- Bi3NbO7 (space group C2221), neutral Nb vacancy, 44-atom cell, from the pure elements: DFT-PBEsol defect formation energy 12.7 eV
- Fe6GaGe (space group P-6m2), neutral Fe vacancy (site 2 of 2), 24-atom cell, from the pure elements: DFT-PBEsol defect formation energy 1.4 eV
- YRh6Si4 (space group P-6m2), neutral Rh vacancy (4-fold site), 33-atom cell, from the pure elements: PET-OMAD-S (machine-learned potential) defect formation energy 2.1 eV
- D019 Mg3Y, neutral Mg interstitial, 24-atom cell, Y-rich: PET-OMAD-S (machine-learned potential) defect formation energy 1.7 eV
- In8P3As4Sb (space group R3m, No. 160), neutral P vacancy (site 1 of 3), 48-atom cell, from the pure elements: DFT-r2SCAN defect formation energy 2.8 eV
- Sn3Ge9Si2 (space group P1, No. 1), neutral Si vacancy (site 2 of 2), 28-atom cell, from the pure elements: DFT-r2SCAN defect formation energy 1.9 eV
- Nb2V3Fe intermetallic (space group P63/mmc, No. 194), neutral Fe-on-Nb antisite defect, 36-atom cell, from the pure elements: DFT-PBEsol defect formation energy 1.2 eV
- skutterudite BaFe4Sb12, neutral Sb vacancy, 34-atom cell, from the pure elements: r2SCAN+rVV10 (remark: doubtful) defect formation energy 2.2 eV
- CoNiCu2 intermetallic (space group P3m1, No. 156), neutral Ni vacancy, 36-atom cell, from the pure elements: DFT-r2SCAN defect formation energy 1.6 eV
- Ta3W2Fe intermetallic (space group P4/mmm, No. 123), neutral Fe vacancy, 24-atom cell, from the pure elements: vdW-DF-cx (remark: doubtful: it includes the strain energy of another functional's geometry) defect formation energy 2.5 eV
- BaZnIn intermetallic (space group C2/m, No. 12), neutral In interstitial, 24-atom cell, from the pure elements: DFT-r2SCAN defect formation energy -0.1 eV
- La12InSn3 intermetallic (space group P4/mmm, No. 123), neutral Sn vacancy (site 2 of 2), 32-atom cell, from the pure elements: MACE-MPA-0 (machine-learned potential) defect formation energy 3.4 eV
- BaCo2Ga9 (space group P6/mmm), neutral H interstitial, 24-atom cell, from the pure elements: SG4 (remark: doubtful: it includes the strain energy of another functional's geometry) defect formation energy 0.4 eV
- MgV2O6 (space group C2/m), neutral Mg vacancy, 54-atom cell, from the pure elements: DFT-HSE06 (remark: doubtful: it includes the strain energy of another functional's geometry) defect formation energy 10.5 eV
- Ba2SrInO (barium strontium indium oxide) (space group P4/mmm, No. 123), neutral In vacancy, 40-atom cell, from the pure elements: DFT-r2SCAN (remark: doubtful) defect formation energy 1.8 eV
- Pt5Se8Te2 (space group P3m1), neutral Se vacancy (site 8 of 8), 45-atom cell, from the pure elements: DFT-r2SCAN (remark: doubtful: it includes the strain energy of another functional's geometry) defect formation energy 1.7 eV